DFT results

| Crystal | Space group | Case | Method | Remark | Result |
|---|---|---|---|---|---|
| trigonal CoCu2Al3 | P3m1, No. 156 | - | PET-OMat-S (machine-learned potential) | - | bulk modulus B_0 117 GPa |
| tetragonal LaAg2Al2 (100) surface | P4/nmm, No. 129 | film thickness 6.6 Å | r2SCAN | - | average distance from each atom to its closest neighbor 2.721 Å; film thickness measured between the outermost atomic centers 4.400 Å; shortest interatomic distance d_min 2.475 Å |
| monoclinic TaTiCo4Al10 | C2/m, No. 12 | - | OFR2 | doubtful: it includes the strain energy of another functional's geometry | formation energy -0.17 eV/atom |
| tetragonal ZrPd6Sb | P4/mmm, No. 123 | - | HSEsol | - | computed bandgap energy 0.00 eV |